According to PBEsol, ordered Hg0.5Zn0.5S (P63mc) (keeping the HgZnSe2 lattice) has a nearest-neighbor distance averaged over all atoms of 2.485 Å and an average of the 4 shortest interatomic distances from the S site of 2.554 Å.

According to r²SCAN, Nb2V3Mo (R-3m) (-3% biaxial strain in (0001), no Poisson relaxation) has a nearest-neighbor distance averaged over all atoms of 2.633 Å, a shortest Nb–X distance (X in the first shell) of 2.916 Å and a longest Nb–neighbour distance in the first coordination sphere of 3.076 Å.

According to PBEsol, CuAlF6 (P-3) (-2.4% biaxial strain in the (0001) plane, other dimensions held) (remark: doubtful) has a nearest-neighbor distance averaged over all atoms of 1.843 Å, a shortest Cu–X distance (X in the first shell) of 1.885 Å and a longest Cu–neighbour distance in the first coordination sphere of 1.902 Å.

At the r²SCAN level, CuGa2PSe2 (I-4m2) (keeping the CuIn2PSe2 lattice) shows a nearest-neighbor distance averaged over all atoms of 2.515 Å and an average of the 4 shortest interatomic distances from the Ga site of 2.528 Å.

According to PBEsol, CuNb (Pm-3m) (keeping the CuHf lattice) has a nearest-neighbor distance averaged over all atoms of 2.764 Å and an average of the 8 shortest interatomic distances from the Nb site of 2.764 Å.

According to HSE06, In5AlAs2P4 (P1) (+1% biaxial strain in (010), no Poisson relaxation) has a nearest-neighbor distance averaged over all atoms of 2.505 Å, a shortest As–X distance (X in the first shell) of 2.483 Å and a longest As–neighbour distance in the first coordination sphere of 2.666 Å.

According to PBEsol, FeGa4Al (I4/mcm) (+3% uniaxial strain along [110], other dimensions held) has a nearest-neighbor distance averaged over all atoms of 2.506 Å, a shortest Al–X distance (X in the first shell) of 2.375 Å and a longest Al–neighbour distance in the first coordination sphere of 2.375 Å.

According to r²SCAN, ordered Hf0.75Zr0.25O2 (I-42m) (+2% biaxial strain in (001), no Poisson relaxation) has a nearest-neighbor distance averaged over all atoms of 2.078 Å, a shortest Zr–X distance (X in the first shell) of 2.092 Å and a longest Zr–neighbour distance in the first coordination sphere of 2.092 Å.

According to PBEsol, YUO4 (P4/mmm) (+2.4% biaxial strain in (001), no Poisson relaxation) has a nearest-neighbor distance averaged over all atoms of 2.304 Å, a shortest Y–X distance (X in the first shell) of 2.364 Å and a longest Y–neighbour distance in the first coordination sphere of 2.364 Å.

At the r²SCAN level, Sc6Bi2SbS3 (C2/m) (keeping the Sc6Bi2SbSe3 lattice) shows a nearest-neighbor distance averaged over all atoms of 2.785 Å and an average of the 6 shortest interatomic distances from the S site of 2.733 Å.

According to r²SCAN, B19 TiPt (Pmma) (+2% biaxial strain in the (100) plane, other dimensions held) has a nearest-neighbor distance averaged over all atoms of 2.754 Å, a shortest Pt–X distance (X in the first shell) of 2.754 Å and a longest Pt–neighbour distance in the first coordination sphere of 2.960 Å.

According to HSE06+D3, Ti3Br2Cl4 (P3m1) (keeping the Zr3Br2Cl4 lattice) has a nearest-neighbor distance averaged over all atoms of 2.529 Å and an average of the 6 shortest interatomic distances from the Ti site of 2.529 Å.

According to r²SCAN, Sr2AgTl (P21/m) (on the lattice of Sr2AgAl) has a nearest-neighbor distance averaged over all atoms of 3.052 Å and an average of the 2 shortest interatomic distances from the Tl site of 2.840 Å.

According to r²SCAN+D3(BJ), Ta2MoS5Se (Cm) ([100]–[010] shear strain: +1.5%) has a nearest-neighbor distance averaged over all atoms of 2.441 Å, a shortest Ta–X distance (X in the first shell) of 2.440 Å and a longest Ta–neighbour distance in the first coordination sphere of 2.592 Å.

At the r²SCAN level, Rh5Ni (Cmmm) (on the lattice of Rh5Pt) shows a nearest-neighbor distance averaged over all atoms of 2.688 Å and an average of the 12 shortest interatomic distances from the Ni site of 2.693 Å.

According to PBEsol, Zr2Sn (P63/mmc) (keeping the Ti2Sn lattice) has a nearest-neighbor distance averaged over all atoms of 2.734 Å and an avg. 1NN shell distance (Zr site) of 2.964 Å.

At the PBEsol level, Mn3Fe7Co2Pd2 (P4mm) (keeping the Mn3Fe7Pt2Pd2 lattice) (remark: doubtful: the cells may be in different spin or electronic states, so their differences needn't come from the stated change) shows a nearest-neighbor distance averaged over all atoms of 2.550 Å.

At the HSE06+D3 level, CH3N3O2Se (P-1) (+1.6% biaxial strain in (010), no Poisson relaxation) shows a nearest-neighbor distance averaged over all atoms of 1.267 Å, a shortest C–X distance (X in the first shell) of 1.088 Å and a longest C–neighbour distance in the first coordination sphere of 1.090 Å.

According to r²SCAN, Zr4HfAlN6 (C2/m) (+1% biaxial strain in (001), no Poisson relaxation) has a nearest-neighbor distance averaged over all atoms of 2.056 Å, a shortest Zr–X distance (X in the first shell) of 2.054 Å and a longest Zr–neighbour distance in the first coordination sphere of 2.547 Å.

According to r²SCAN, C14 TaCo2 (P63/mmc) (+3.6% biaxial strain in the (10-10) plane, other dimensions held) has a nearest-neighbor distance averaged over all atoms of 2.513 Å, a shortest Co–X distance (X in the first shell) of 2.371 Å and a longest Co–neighbour distance in the first coordination sphere of 2.447 Å.

According to r²SCAN, YNi3Si2 (P6/mmm) (on the lattice of YRh3Si2) has a nearest-neighbor distance averaged over all atoms of 2.539 Å and an average of the 4 shortest interatomic distances from the Ni site of 2.411 Å.

At the r²SCAN level, MgGa2Se2S2 (C2) (keeping the MgAl2Se2S2 lattice) shows a nearest-neighbor distance averaged over all atoms of 2.351 Å and an average of the 4 shortest interatomic distances from the Ga site of 2.359 Å.

At the r²SCAN level, Nb2Se3 (P21/m) ([001]–[010] shear strain: +1.5%) shows a nearest-neighbor distance averaged over all atoms of 2.575 Å, a shortest Se–X distance (X in the first shell) of 2.515 Å and a longest Se–neighbour distance in the first coordination sphere of 3.033 Å.

At the PBEsol level, Mo2CoGe (F-43m) (on the lattice of Fe2CoGe) shows a nearest-neighbor distance averaged over all atoms of 2.447 Å and an average of the 8 shortest interatomic distances from the Mo site of 2.447 Å.

At the rev-vdW-DF2 level, VTiNbS6 (Cm) (uniaxial ε_[010] = -2.25%, ε⊥ = 0) shows a nearest-neighbor distance averaged over all atoms of 2.402 Å, a shortest Ti–X distance (X in the first shell) of 2.395 Å and a longest Ti–neighbour distance in the first coordination sphere of 2.478 Å.

At the r²SCAN level, ScPt6Cd (P4/mmm) (keeping the ScPt6Zn lattice) shows a nearest-neighbor distance averaged over all atoms of 2.766 Å and an average of the 12 shortest interatomic distances from the Cd site of 2.798 Å.

According to r²SCAN, CuNi3Sn3 (Cm) (keeping the AuNi3Sn3 lattice) has a nearest-neighbor distance averaged over all atoms of 2.550 Å and an average of the 12 shortest interatomic distances from the Cu site of 2.942 Å.

At the r²SCAN level, Cr4Mo3 (C2/m) (on the lattice of Ti4Mo3) shows a nearest-neighbor distance averaged over all atoms of 2.720 Å and an average of the 14 shortest interatomic distances from the Cr site of 2.938 Å.

According to PBEsol, TiNi6Al (Pmm2) (keeping the TiCu6Al lattice) has a nearest-neighbor distance averaged over all atoms of 2.518 Å and an average of the 12 shortest interatomic distances from the Ni site of 2.583 Å.

According to r²SCAN, ZrFeRu4 (F-43m) (on the lattice of ZrFeCo4) has a nearest-neighbor distance averaged over all atoms of 2.511 Å and an average of the 6 shortest interatomic distances from the Ru site of 2.380 Å.

At the r²SCAN+rVV10 level, Cd2SeTe (Cm) (on the lattice of Sn2SeTe) shows a nearest-neighbor distance averaged over all atoms of 2.744 Å and an avg. 1NN shell distance (Cd site) of 2.745 Å.

At the r²SCAN level, Cs2MoBr5I (I4mm) (keeping the Rb2MoBr5I lattice) shows a nearest-neighbor distance averaged over all atoms of 2.835 Å and an average of the 12 shortest interatomic distances from the Cs site of 3.821 Å.